First-principles data

the tetragonal Pb2Lu(100) surface in I4/mmm (11.5 Å slab) was studied in HSE06, where its DOS within ~0.2 eV of E_F equals 0.712 states/eV per atom.
the tetragonal AlCuNb(110) surface in I4mm (16.2 Å slab) was studied in PBEsol, where its surface energy σ equals 2.0 J m-2.
Within HISS, the hexagonal Y4SnC2Bi(11-20) surface in P-6m2 (3.6 Å slab) is found to have an E_vac − E_VBM of 2.7 eV.
Within MS-PBEl, monoclinic Ga3Al2N3As2 in C2 is found to have an average volume per atom of 15 Å³/atom.